First-principles data

- rhombohedral Mn₃RuS₆ [R3̄], Zn_Mn (site 1 of 2), 1 in 9: HSE06 hybrid DFT (remark: not the ground state; doubtful: it includes the strain energy of another functional's geometry) substitution energy 0.9 eV
- monoclinic IrNb₂Si₂ [C2/m], Bi_Si (next to 1 Ir, 7 Nb and 1 Si), 1 in 12: HSE06 hybrid DFT substitution energy 3.2 eV
- trigonal SnTi₂ZrS₈ [P3m1], Cl_S (site 2 of 8), 1 in 24: SevenNet-l3i5+D3(BJ) (machine-learned potential) substitution energy -0.7 eV
- G-phase Al₁₂Mn, Ag_Mn, 1 in 4: mBEEF (remark: doubtful: it includes the strain energy of another functional's geometry) substitution energy 1.5 eV
- monoclinic Ga₇InP₅As₃ [Pm], Sn_Ga (site 2 of 7), 1 in 28: DFT (PBEsol) (remark: doubtful) substitution energy 1.3 eV
- trigonal Pt₂SnS₄Se₂ [P3m1], Sb_Sn, 1 in 4: r2SCAN+D3(BJ) substitution energy 1.1 eV
- tetragonal MnN [I4/mmm], B_N, 1 in 16: optB88-vdW (remark: doubtful: it includes the strain energy of another functional's geometry) substitution energy 1.5 eV
- tetragonal SnZnSb₂ [I4̄2d], Pd_Zn, 1 in 10: r2SCAN+rVV10 (remark: doubtful: it includes the strain energy of another functional's geometry) substitution energy 0.4 eV